Simulation summary

Crystal	Space group	Case	Functional	Remark	Density of states within about 0.2 eV of the Fermi level [states/eV per atom]
IrAl<sub>3</sub>(010) slab	Cmcm, orthorhombic	9.5 Å thick	PBEsol	-	0.476
PdAg<sub>3</sub>(0001) slab	P6<sub>3</sub>/mmc, hexagonal	11.6 Å thick	r2SCAN-L	doubtful	0.293
HfNb<sub>2</sub>Ge	Cmcm, orthorhombic	-	r2SCAN-L	-	0.609
Ti<sub>2</sub>Ir<sub>3</sub>Sn<sub>2</sub>(11-20) slab	R3m, rhombohedral	4.4 Å thick	r2SCAN	-	0.726